monoclinic Cs2BaSn2Te4 [C2/m] | r2SCAN | hole conductivity effective mass (directional harmonic mean): 0.625 m0
trigonal BaSrCa2O2Te2 [P3m1] | PBEsol | hole conductivity effective mass (directional harmonic mean): 0.769 m0 | Hill shear modulus: 16.08 GPa | Young's modulus (Voigt–Reuss–Hill average): 42.76 GPa | elastic stiffness coefficient c11: 55.55 GPa | elastic stiffness coefficient c12: 32.58 GPa
orthorhombic Ca2PdO4 [Cmmm] | r2SCAN (remark: doubtful) | hole conductivity effective mass (directional harmonic mean): 1.636 m0
AlB4N5 [I-4m2] | vdW-DF-cx (remark: doubtful) | hole conductivity effective mass (directional harmonic mean): 0.962 m0
Cs2AgAs [Cmcm] | r2SCAN+D4 | hole conductivity effective mass (directional harmonic mean): 1.214 m0
hexagonal KBeP [P-6m2] | LDA | hole conductivity effective mass (directional harmonic mean): 0.453 m0
monoclinic ScSbSeTe2 [C2/m] | r2SCAN+D3(BJ) | hole conductivity effective mass (directional harmonic mean): 0.399 m0
tetragonal Ca5Bi2O2 [P4/mmm] | mBEEF | hole conductivity effective mass (directional harmonic mean): 0.229 m0
cubic LiTaIrAl [F-43m] | LMBJ | hole conductivity effective mass (directional harmonic mean): 0.291 m0
tetragonal Ba2TlO3Br [P4/nmm] | GAM | hole conductivity effective mass (directional harmonic mean): 0.855 m0
monoclinic Ba2TlInSb2 [Cm] | AK13 | hole conductivity effective mass (directional harmonic mean): 1.017 m0
orthorhombic BaMgS2 [Pnma] | TASK | hole conductivity effective mass (directional harmonic mean): 0.879 m0
monoclinic Zr2PtS4Se2 [C2/m] | r2SCAN | hole conductivity effective mass (directional harmonic mean): 0.504 m0
Li2MgPbSe4 [I-4] | r2SCAN+rVV10 | hole conductivity effective mass (directional harmonic mean): 0.569 m0
cubic Ba2GaVO6 [Fm-3m] | mBEEF (remark: doubtful) | hole conductivity effective mass (directional harmonic mean): 1.388 m0
YScO2H2 [P-4m2] | r2SCAN | hole conductivity effective mass (directional harmonic mean): 1.820 m0
tetragonal Ca2CuInS4 [I-42m] | LDA (remark: doubtful) | hole conductivity effective mass (directional harmonic mean): 2.821 m0
ScGe2TaO8 [I-4m2] | PBEsol | hole conductivity effective mass (directional harmonic mean): 2.620 m0 | Hill shear modulus: 88.52 GPa | Young's modulus (Voigt–Reuss–Hill average): 233.2 GPa | elastic stiffness coefficient c11: 362.2 GPa | elastic stiffness coefficient c12: 90.17 GPa
tetragonal SrCaW2O8 [I-4] | PBEsol (remark: doubtful) | hole conductivity effective mass (directional harmonic mean): 2.246 m0
tetragonal GaAl2P2As [I-4m2] | PBEsol | hole conductivity effective mass (directional harmonic mean): 0.255 m0 | Hill shear modulus: 45.55 GPa | Young's modulus (Voigt–Reuss–Hill average): 115.1 GPa | elastic stiffness coefficient c11: 151.2 GPa | elastic stiffness coefficient c12: 32.09 GPa
monoclinic ScBrI2 [C2/m] | r2SCAN+D3(BJ)+SOC | hole conductivity effective mass (directional harmonic mean): 0.579 m0
rhombohedral SrThI6 [R-3] | SG4 (remark: doubtful) | hole conductivity effective mass (directional harmonic mean): 2.100 m0
Rb2CaMgSb2 [P-4m2] | PBEsol (remark: doubtful) | hole conductivity effective mass (directional harmonic mean): 0.819 m0
tetragonal Cs4OBrI [I4mm] | MGGAC (remark: doubtful) | hole conductivity effective mass (directional harmonic mean): 1.201 m0